r2SCAN+rVV10 gives MgBi2F12 (P-1, No. 2) a compression modulus of 28 GPa.